Computed values

When rhombohedral SrAs₂Sc₂O₇ [R32] is calculated with AM05 (remark: doubtful: it includes the strain energy of another functional's geometry), the E_form is -2.38 eV/atom.
When orthorhombic MgCu₂SiS₂Se₂ [Fmm2] is calculated with DFT (PBEsol), the average electron effective mass is 0.18 m₀.